Simulation summary

Crystal  Symmetry  Case  Functional  Remark  Result  observed
cubic K₃Bi  -  neutral interstitial Cu atom, periodic cell with 32 atoms  HSEsol  doubtful: the k-mesh, or the interpolation on it, may be too coarse  computed max. energy gap near EF 0.347 eV; M_tot per cell 1 μB  -
B4 ZnO  -  Hf atom occupying a Zn lattice site, substitution level 1/18  DFT-r2SCAN  -  computed max. energy gap near EF 1.212 eV; computed energy separation between the highest filled and lowest empty states 0.000 eV  undoped ZnO (wurtzite, P63mc): band gap = 3.2 eV
orthorhombic KPO₂F₂  Pnma  Ge atom occupying a P lattice site, substitution level 1/4  DFT-PBEsol  -  computed max. energy gap near EF 4.147 eV; computed energy separation between the highest filled and lowest empty states 0.254 eV  -
orthorhombic Mg₂BiAsO₆  Cmcm  Cl atom occupying an O lattice site (4-fold site), substitution level 1/24  optB88-vdW  doubtful: the moment doesn't fit the electron count, so bands are partly filled on this k-mesh  computed max. energy gap near EF 2.966 eV; computed energy separation between the highest filled and lowest empty states 0.000 eV  -